First-principles data

When HCOOH(ads) → HCOO(ads) + H(ads) on Rh(111) at a Cl precoverage of 6.0 nm⁻² (cell cross-section 1.01 nm^2) is calculated with harmonic transition-state theory on r²SCAN+rVV10//rev-vdW-DF2 (remark: the same calculation in rev-vdW-DF2 missed its lab check on clean surfaces' barriers; any barrier to entering the layer is left out; the slab's lower magnetic state isn't used), the log10 of the reaction probability per collision from the gas (300 °C, if the layer doesn't block it) is -0.3.

When the reaction Mo(N(CH3)2)4* → Mo(CH3NCH2)(N(CH3)2)3* + H* on Mo(110) precovered with 11.4 O per nm² (1.75 nm² cell) is calculated with harmonic transition-state theory on r²SCAN+rVV10//rev-vdW-DF2 (remark: the same calculation in rev-vdW-DF2 missed its lab check on clean surfaces' barriers; the layer has a lower arrangement that the search missed; any barrier to entering the layer is left out; may be too fast, as any rise to the separated fragments isn't counted), the log10 of the reaction probability per collision from the gas (300 °C, if the layer doesn't block it) is 0.0.

When the reaction H2O* → OH* + H* on Ir(111) precovered with 5.8 O per nm² (1.03 nm² cell) is calculated with harmonic transition-state theory on r²SCAN+rVV10//rev-vdW-DF2 (remark: the same calculation in rev-vdW-DF2 missed its lab check on clean surfaces' barriers; any barrier to entering the layer is left out), the log10 of the reaction probability per collision from the gas (300 °C, if the layer doesn't block it) is -4.0.

We ran harmonic transition-state theory on RPBE//rev-vdW-DF2 on Mo(PF3)6* → Mo(PF3)5* + PF3* on Si-terminated Mo3Si(110) and found that its log10 of the reaction probability per collision from the gas (300 °C) is -21.9.